Computed values

| crystal | space group | system | theory | remark | result |
|---|---|---|---|---|---|
| 4H-SiC | - | Al replacing C, hexagonal C site, spin moment 1 μB in charge state 0 and 0 μB in charge state -1, metastable in charge state -1 | HISS + one-dimensional multiphonon theory with HSE06 coupling | the same atoms are lower as another defect; other routes probably dominate; such values missed their lab check badly, and real capture can be far faster | electron capture cross-section σn at 300 K via direct multiphonon emission, defect charge q = 0 before capture 6.8e-21 cm² |
| La₅Cu₄As₄O₄Cl₂ | I4/mmm, #139 | at the r2SCAN equilibrium geometry | LAK | - | G/A (ballistic) across (001) 0.00035 ×10¹⁵ S/m²; G/A (ballistic) across (100) 0.170 ×10¹⁵ S/m²; G/A (ballistic) across (110) 0.149 ×10¹⁵ S/m²; G/A (ballistic) across (101) 0.169 ×10¹⁵ S/m²; G/A (ballistic) across (111) 0.148 ×10¹⁵ S/m² |
| clean GaP(001)-2×4 with mixed dimers | - | reaction Si2H6(g) → SiH3* + SiH3* (dissociative adsorption; SiH3 goes to the Ga atom and SiH3 to the P atom) at the two atoms of one dimer (bare Ga and bare P), 2.36 nm² cell | r2SCAN+rVV10 | its k-points omit Γ, so the gap may be too wide | E_HOMO − E_vac of the slab before the reaction step -4.89 eV; slab ε_LUMO referenced to the vacuum level (before reaction) -3.41 eV |
| clean monoclinic ZrO₂(001) surface | - | etch step CF4(g) → CF3 (on 1 O and 1 Zr) + F (on 2 Zr) (CF4 breaking its C-F bond), 1.07 nm² supercell | transition-state theory on r2SCAN+rVV10 | not checked against measurements; the surface is metastable, as it has a lower form | log10 of the reaction rate per free site in s⁻¹ from the gas phase at 1 Torr and 25 °C -18.1; log10 of the reaction rate per free site in s⁻¹ from the gas phase at 1 Torr and 250 °C -9.5; log10 of the reaction rate per free site in s⁻¹ from the gas phase at 1 Torr and 600 °C -4.7; base-10 logarithm of the first-order rate constant in s⁻¹ for reaction of the adsorbed reactant at 25 °C -13.2; base-10 logarithm of the first-order rate constant in s⁻¹ for reaction of the adsorbed reactant at 250 °C -2.3; base-10 logarithm of the first-order rate constant in s⁻¹ for reaction of the adsorbed reactant at 600 °C 3.5 |
| Sb₂Te₃ | - | PKA on the Te sublattice, tetradymite, 3 Sb neighbours, 140 atoms, 0 K, r2SCAN+rVV10 lattice, kick direction [0.93 -1 0.07 0.06], 19° off the nearest bond, impact parameter 1.0 Å at the Sb atom 2.8 Å downstream | r2SCAN molecular dynamics | not checked against measurements | stored energy of the relaxed damage for a recoil energy of 18.8 eV 3.43 eV; stored energy of the relaxed damage for a recoil energy of 20.6 eV 4.48 eV |
| an O vacancy with added Se near the interface of amorphous Al2O3 on amorphous InGaZnO4 | - | 0.2 Å into the amorphous InGaZnO4 from interface 1 | DFT (r2SCAN) | one site in one model; a lower structure may be missing; the passivant doesn't stay bonded at the defect; includes a wider rearrangement of the stack; its depth differs with its charge; not checked against measurements | E_bind of Se (isolated-atom reference, positive = stable against loss of the atom), EF at mid-gap of amorphous InGaZnO₄ 2.88 eV |
| the reaction Al(C2H5)2* → Al(C2H5)* + C2H5* on Al/Cu-terminated η2-CuAl(001) (axes b < c < a) | - | - | r2SCAN+rVV10//rev-vdW-DF2 | this method puts whole depositions too far uphill | energy change of the surface reaction, each species adsorbed on its own -0.01 eV |
| ordered Mg₀.₁₂₅Zn₀.₈₇₅Se | F4̄3m, #216 | Sc replacing Mg, chemically ordered alloy | r2SCAN with HSE06 band edges + a polaron self-interaction correction | less sure for a partly filled d or f shell; the host's gap may be too narrow; this method missed its lab check | (1+/0) charge transition level above the VBM 2.42 eV; (1+/0) charge transition level below the CBM 0.08 eV |
| bare monoclinic HfO2(-111) | - | one impact of a neutral 25 eV F atom, incident along the normal, on a line that passes 0.80 Å from O 1.2 Å below the top and 1.59 Å from Hf 1.2 Å below the top, slab at 0 K, depths below the host's highest atom, negative above it | r2SCAN molecular dynamics | one trajectory, not a mean | potential energy gain after 0.6 fs -0.24 eV; potential energy gain after 4.5 fs -0.43 eV; potential energy gain after 8.4 fs -0.66 eV; potential energy gain after 12.3 fs -0.77 eV; potential energy gain after 16.3 fs 2.78 eV; potential energy gain after 21.2 fs 9.46 eV |
| Dy/F co-substituted rutile TiO₂ (1 Ti-site Dy and 1 O-site F per 16 f.u.) | - | lowest-energy config. found, zero-stress cell, s.g. Cm, ideal-rutile axes a ≤ b, monodomain, const. strain, 0 K | DFT (PBEsol) | the same calculation in r2SCAN+rVV10 missed its lab check; the rutile cell can't hold a distortion that may lower it; the cell is polar, so this may be a frozen ferroelectric's response; undoped rutile TiO2 comes out much too soft | effective k value along c over ±1 MV/cm 258; P_ind along c (E = 1 MV/cm) 22.78 μC/cm2; energy storage density at 1 MV/cm along c 10.78 J/cm³ |
| the product complex of the gas-phase ligand exchange Nb(CH3)3Cl2 + Zn(C2H5)2 → Nb(C2H5)(CH3)3Cl + Zn(C2H5)Cl | - | singlet | r2SCAN-D4//ωB97X-D3(BJ) | not checked against measurements | relative enthalpy at 298 K (vs. separated reactants) -21.2 kJ/mol |
| Pt | Fm3̄m, #225 | Hf solute substituting for Pt at the 60° dislocation with Burgers vector 1/2⟨110⟩, Burgers vector b = 1/2⟨110⟩, ξ = ⟨110⟩, glide on (111), linear defect density of 1 per 8.3 Å | r2SCAN on PBEsol geometries | this method missed its lab check in other metals | defect–dislocation interaction energy, with attraction counted as positive 0.20 eV |